Computed values

PBEsol predicts that V2WFe4Ga (space group Pmmm) (remark: doubtful: the cell and its end members may not have kept one structure) has an energy of mixing from V3Fe4Ga and W3Fe4Ga in the Pmmm structure of 8.407 meV/atom.